Computed values

## gaseous MnI(CO)3, name: tricarbonyliodomanganese
binary-encounter-Bethe (BEB) theory on Hartree-Fock orbitals with an ωB97M-V threshold results
remark: not checked against measurements; its ionization threshold is unsure; Hartree-Fock's electronic state may differ from DFT's; a ground state's spin is unsure
total electron-impact ionization cross section Q<sub>ion</sub>(10 eV): 0.494 Å²
total electron-impact ionization cross section Q<sub>ion</sub>(12 eV): 1.66 Å²
total electron-impact ionization cross section Q<sub>ion</sub>(15 eV): 3.36 Å²
total electron-impact ionization cross section Q<sub>ion</sub>(20 eV): 5.83 Å²
total electron-impact ionization cross section Q<sub>ion</sub>(30 eV): 10.3 Å²
total electron-impact ionization cross section Q<sub>ion</sub>(50 eV): 14.1 Å²

## Ge-doped polar orthorhombic Hf<sub>0.5</sub>Zr<sub>0.5</sub>O<sub>2</sub> (Pca2₁) with Ge on 6.25% of cation sites, (001) film at -2% biaxial strain, one quasi-random Hf15Zr15Ge2O64 cell, uniform polarization reversal with the polar and spacer layers swapping roles
r²SCAN+rVV10 results
remark: not checked against measurements
activation barrier for ferroelectric switching: 41.1 meV per formula unit
energy difference between the reversed and initial states at fixed dopant positions: 0.6 meV per formula unit
P<sub>sp</sub> (half the switching charge along c): 52.1 μC/cm2

## α-quartz SiO<sub>2</sub>(0001) with a geminal silanol density of 9.7 nm⁻², reacted Sn(NMe2)4 (turned into C8H26N4Sn (with H2 from the slab, on O)), coverage 0.70 per nm²
r²SCAN on r²SCAN+rVV10 geometries results
remark: other products may be lower
adsorption-induced vacuum level shift ΔE<sub>vac</sub> (relative to the surface without adsorbate): -1.36 eV

## gaseous ZnMe(OtBu)⁺, doublet, cation of: (tert-butoxo)(methyl)zinc
ωB97X-D3(BJ) results
net atomic charge of zinc in the Hirshfeld scheme: 0.65 e
Hirshfeld partial charge on the methyl (Me) ligand: -0.07 e
Hirshfeld charge on the tert-butoxide ligand: 0.42 e
Hirshfeld spin density on Zn: 0.03
sum of Hirshfeld atomic spin populations over the methyl ligand: 0.00
sum of Hirshfeld atomic spin populations over the tert-butoxido ligand: 0.98

## 4H-CSi (P6<sub>3</sub>mc, #186), substitutional molybdenum on the silicon site, 4H polytype, quasi-cubic (k) Si site, charge +2, no free-carrier scattering, averaged over directions
r²SCAN + T-matrix and Boltzmann transport results
remark: this method missed its lab check on dopants that give free carriers; the defect's scattering is probably a little low
critical defect concentration for a 10% drop in κ<sub>L</sub> at 300 K: 2.2e+18 cm^-3
critical defect concentration for a 50% drop in κ<sub>L</sub> at 300 K: 4.8e+19 cm^-3

## sapphire (Al<sub>2</sub>O<sub>3</sub>), defect pair of substitutional carbon on the oxygen site and a vacant oxygen site, charge -1, spin 1/2, about C1 symmetry, nucleus: Al with 5 O at 1.89 to 2.08 Å and 1 C at 1.91 Å, 5.68 Å from the atom with the most spin
r²SCAN on HSE06 geometries results
²⁷Al C<sub>Q</sub>: -11.9 MHz
Voronoi spin population of the atom: 0.038 electrons

## SiTi(1 1 0) surface (Pnma, #62), outer planes as cut: Si/Ti/Ti/Si at depths of 0.0/0.4/0.9/1.3 Å, axes: 6.5 × 3.6 × 5.0 Å
rev-vdW-DF2 results
remark: not checked against measurements
E<sub>vac</sub> − E<sub>F</sub>: 4.5 eV

## amorphous SiN:H network in which H makes up 20% of the atoms (Si<sub>44</sub>N<sub>62</sub>H<sub>26</sub> cell), reaction Si-H + HF → Si-F + H2 of one molecule with one Si-H bond, at one 1.48 Å bond picked for a low transition state, with the attacked Si bonded to H at 1.48, N at 1.71, N at 1.76 and N at 1.79 Å, and the leaving H to 1 Si, in the product
r²SCAN+rVV10 results
remark: the glass is a bond-switching model
r(Si_attacked–F_molecule): 1.64 Å

## MoH* + H* → Mo* + H<sub>2</sub>* step on the Si-terminated (110) facet of Mo<sub>3</sub>Si
optB88-vdW//rev-vdW-DF2 results
remark: the same calculation in rev-vdW-DF2 missed its lab check; the saddle is only one stage's, and another may be higher; DFT didn't follow the whole path
activation energy relative to the separately adsorbed reactants: 0.83 eV

## gaseous MnEt(CO)5
PBE0-D3(BJ) results
permanent electric dipole moment: 0.44 D
E<sub>HOMO</sub>: -7.45 eV
calculated energy difference between the LUMO and the HOMO: 6.40 eV
ZPVE: 288.0 kJ mol⁻¹
S° at T = 298 K: 502 J/(mol K)
harmonic wavenumber of the strongest infrared band: 2116 cm-1

## AlN, substitutional strontium on the aluminum site, charge -1, no free-carrier scattering, averaged over directions
PBEsol (partly with r²SCAN force constants) + T-matrix and Boltzmann transport results
remark: the same calculation in r2SCAN missed its lab check on dopants that give free carriers; the defect's scattering is probably a little low
critical defect concentration for a 10% drop in κ<sub>L</sub> at 300 K: 1.8e+18 cm^-3
critical defect concentration for a 50% drop in κ<sub>L</sub> at 300 K: 4e+19 cm^-3

## He–Rh pair (neutral atoms, isolated), lowest electronic state found, positive if the Rh end is positive
scalar-relativistic r²SCAN results
dipole moment function μ(R) at R = 1.3 Å: 1.19 D
dipole moment function μ(R) at R = 1.4 Å: 0.96 D
dipole moment function μ(R) at R = 1.5 Å: 0.72 D
dipole moment function μ(R) at R = 1.6 Å: 0.41 D
dipole moment function μ(R) at R = 1.8 Å: -0.09 D
dipole moment function μ(R) at R = 2 Å: -1.56 D